an isolated pair of neutral Hg and Pb atoms, lowest electronic state found, relative to the separate atoms / scalar-relativistic PBE0 (remark: not checked against measurements; lacks spin-orbit coupling, which matters here) / potential energy of interaction with the atoms 2 Å apart 5.420 eV / potential energy of interaction with the atoms 2.2 Å apart 1.859 eV / potential energy of interaction with the atoms 2.4 Å apart 0.354 eV / potential energy of interaction with the atoms 2.6 Å apart -0.230 eV / potential energy of interaction with the atoms 2.8 Å apart -0.406 eV
free pair of neutral potassium and indium atoms, lowest electronic state found, relative to the separate atoms / scalar-relativistic Hartree-Fock (remark: not checked against measurements) / potential energy of interaction with the atoms 1.2 Å apart 72.85 eV / potential energy of interaction with the atoms 1.3 Å apart 51.37 eV / potential energy of interaction with the atoms 1.4 Å apart 36.40 eV / potential energy of interaction with the atoms 1.5 Å apart 25.96 eV / potential energy of interaction with the atoms 1.6 Å apart 18.67 eV / potential energy of interaction with the atoms 1.8 Å apart 9.975 eV
an isolated pair of neutral S and Au atoms, lowest electronic state found, relative to the separate atoms / scalar-relativistic MP2 (remark: not checked against measurements) / potential energy of interaction with the atoms 1.6 Å apart 4.667 eV / potential energy of interaction with the atoms 1.8 Å apart -0.586 eV / potential energy of interaction with the atoms 2 Å apart -2.267 eV
an isolated pair of neutral Cd and Hf atoms, lowest electronic state found, relative to the separate atoms / scalar-relativistic PBE0 (remark: not checked against measurements) / potential energy of interaction with the atoms 0.4 Å apart 7745.6 eV / potential energy of interaction with the atoms 0.45 Å apart 5345.9 eV / potential energy of interaction with the atoms 0.5 Å apart 3768.8 eV / potential energy of interaction with the atoms 0.6 Å apart 2025.2 eV / potential energy of interaction with the atoms 0.7 Å apart 1156.7 eV / potential energy of interaction with the atoms 0.8 Å apart 676.0 eV
homonuclear pair of neutral platinum atoms in isolation, lowest electronic state found, relative to the separate atoms / scalar-relativistic PBE0 (remark: not checked against measurements) / potential energy of interaction with the atoms 1 Å apart 328.2 eV / potential energy of interaction with the atoms 1.1 Å apart 202.6 eV
an isolated pair of neutral Co and Te atoms, lowest electronic state found, relative to the separate atoms / scalar-relativistic ωB97M-V (remark: not checked against measurements) / potential energy of interaction with the atoms 0.3 Å apart 8720.0 eV / potential energy of interaction with the atoms 0.35 Å apart 5882.7 eV / potential energy of interaction with the atoms 0.4 Å apart 4113.9 eV / potential energy of interaction with the atoms 0.45 Å apart 2958.9 eV / potential energy of interaction with the atoms 0.5 Å apart 2118.5 eV / potential energy of interaction with the atoms 0.6 Å apart 1132.0 eV
free pair of neutral indium and xenon atoms, lowest electronic state found, relative to the separate atoms / scalar-relativistic r2SCAN (remark: not checked against measurements) / potential energy of interaction with the atoms 0.8 Å apart 756.9 eV / potential energy of interaction with the atoms 0.9 Å apart 483.6 eV / potential energy of interaction with the atoms 1 Å apart 308.9 eV / potential energy of interaction with the atoms 1.1 Å apart 200.3 eV / potential energy of interaction with the atoms 1.2 Å apart 132.9 eV / potential energy of interaction with the atoms 1.3 Å apart 90.34 eV
an isolated pair of neutral K and Au atoms, lowest electronic state found, relative to the separate atoms / scalar-relativistic MP2 (remark: not checked against measurements) / potential energy of interaction with the atoms 0.4 Å apart 4013.0 eV / potential energy of interaction with the atoms 0.45 Å apart 2838.1 eV / potential energy of interaction with the atoms 0.6 Å apart 1158.7 eV / potential energy of interaction with the atoms 0.7 Å apart 679.0 eV / potential energy of interaction with the atoms 0.8 Å apart 403.1 eV / potential energy of interaction with the atoms 0.9 Å apart 245.9 eV
an isolated pair of neutral S and Pb atoms, lowest electronic state found, relative to the separate atoms / scalar-relativistic r2SCAN (remark: not checked against measurements) / potential energy of interaction with the atoms 0.3 Å apart 7717.8 eV / potential energy of interaction with the atoms 0.35 Å apart 5216.9 eV / potential energy of interaction with the atoms 0.4 Å apart 3637.1 eV / potential energy of interaction with the atoms 0.45 Å apart 2593.0 eV / potential energy of interaction with the atoms 0.5 Å apart 1893.1 eV / potential energy of interaction with the atoms 0.6 Å apart 1078.1 eV
free pair of neutral bromine and strontium atoms, lowest electronic state found, relative to the separate atoms / scalar-relativistic MP2 (remark: not checked against measurements) / potential energy of interaction with the atoms 0.35 Å apart 5739.2 eV / potential energy of interaction with the atoms 0.4 Å apart 3972.5 eV / potential energy of interaction with the atoms 0.45 Å apart 2858.4 eV / potential energy of interaction with the atoms 0.5 Å apart 2134.7 eV / potential energy of interaction with the atoms 0.6 Å apart 1153.2 eV / potential energy of interaction with the atoms 0.7 Å apart 663.4 eV
free pair of neutral sodium and rhodium atoms, lowest electronic state found, relative to the separate atoms / scalar-relativistic PBE0 (remark: not checked against measurements) / potential energy of interaction with the atoms 0.2 Å apart 9174.3 eV / potential energy of interaction with the atoms 0.25 Å apart 5637.5 eV / potential energy of interaction with the atoms 0.3 Å apart 3676.2 eV / potential energy of interaction with the atoms 0.35 Å apart 2532.0 eV / potential energy of interaction with the atoms 0.4 Å apart 1819.2 eV / potential energy of interaction with the atoms 0.45 Å apart 1326.4 eV
free pair of neutral calcium and cesium atoms, lowest electronic state found, relative to the separate atoms / scalar-relativistic r2SCAN (remark: not checked against measurements) / potential energy of interaction with the atoms 3.25 Å apart 0.318 eV / potential energy of interaction with the atoms 3.5 Å apart 0.143 eV / potential energy of interaction with the atoms 3.75 Å apart 0.039 eV / potential energy of interaction with the atoms 4 Å apart -0.128 eV
free pair of neutral lanthanum and tantalum atoms, lowest electronic state found, relative to the separate atoms / scalar-relativistic PBE0 (remark: not checked against measurements) / potential energy of interaction with the atoms 0.9 Å apart 483.1 eV / potential energy of interaction with the atoms 1 Å apart 303.3 eV
an isolated pair of neutral He and Rb atoms, lowest electronic state found, relative to the separate atoms / scalar-relativistic LDA (remark: not checked against measurements) / potential energy of interaction with the atoms 0.07 Å apart 8897.7 eV / potential energy of interaction with the atoms 0.1 Å apart 5214.8 eV / potential energy of interaction with the atoms 0.125 Å apart 3627.9 eV / potential energy of interaction with the atoms 0.15 Å apart 2634.1 eV / potential energy of interaction with the atoms 0.2 Å apart 1516.2 eV / potential energy of interaction with the atoms 0.25 Å apart 959.7 eV
free pair of neutral iron and thallium atoms, lowest electronic state found, relative to the separate atoms / scalar-relativistic MP2 (remark: not checked against measurements; lacks spin-orbit coupling, which matters here) / potential energy of interaction with the atoms 2.4 Å apart 0.011 eV
free pair of neutral lithium and neon atoms, lowest electronic state found, relative to the separate atoms / scalar-relativistic CCSD(T) (remark: not checked against measurements) / potential energy of interaction with the atoms 1.2 Å apart 3.447 eV / potential energy of interaction with the atoms 1.3 Å apart 2.107 eV / potential energy of interaction with the atoms 1.4 Å apart 1.314 eV / potential energy of interaction with the atoms 1.5 Å apart 0.847 eV / potential energy of interaction with the atoms 1.6 Å apart 0.571 eV / potential energy of interaction with the atoms 1.8 Å apart 0.313 eV